Simulation summary

- aluminum nitride (AlN), Mg-on-Al substitution adjacent to a Ti-on-Al substitution, charge -1, spin 1/2, about Cs symmetry, nucleus: Al with 4 N at 1.84 to 1.90 Å, 3.12 Å from the atom with the most spin, mean of 2 alike: hybrid DFT (HSE06) (remark: the isotropic part lacks core polarization) isotropic ²⁷Al hyperfine coupling a 7.30 MHz, axial ²⁷Al hyperfine coupling b (A∥ = a + 2b) 0.91 MHz
- theta-alumina (space group C2/m), Ga-on-Al substitution adjacent to an O vacancy, charge -1, spin 1/2, on the Al site with 4 O at a mean 1.77 Å and the O site with 3 Al at a mean 1.79 Å, about C1 symmetry, nucleus: Al with 5 O at 1.89 to 2.05 Å, with the most spin: hybrid DFT (HSE06) (remark: the isotropic part lacks core polarization) isotropic ²⁷Al hyperfine coupling a 655 MHz, axial ²⁷Al hyperfine coupling b (A∥ = a + 2b) 22.4 MHz
- HZO (HfZrO₄) (space group Pc), Al-on-Zr substitution adjacent to a N-on-O substitution, polar orthorhombic phase, Hf and Zr in alternate (001) planes, charge +1, spin 1/2, on the O site with 1 Hf and 2 Zr at a mean 2.11 Å, about C1 symmetry, nucleus: Al with 4 O at 1.81 to 2.01 Å and 1 N at 1.93 Å, part of the defect, 1.93 Å from the atom with the most spin: hybrid DFT (HSE06) (remark: the isotropic part lacks core polarization) isotropic ²⁷Al hyperfine coupling a -33.3 MHz, axial ²⁷Al hyperfine coupling b (A∥ = a + 2b) 0.71 MHz